First-principles data

tetragonal V2PdAu in P4/mmm, #123; r2SCAN; average volume per atom 14.5 Å^3/atom
tetragonal YPd5Al4 in P4/mmm, #123, uniaxial strain ε = -0.75% along [100]; r2SCAN (remark: doubtful); N(E) within ~0.2 eV of E_F 0.373 states/eV per atom
InCdBi in Pnma; MACE-MPA-0 (machine-learned potential); formation energy from the elements 0.03 eV per atom
tetragonal Hf5Mn4Ru in P4/mmm, #123; LDA; total magnetic moment per atom 0.03 μ_B/atom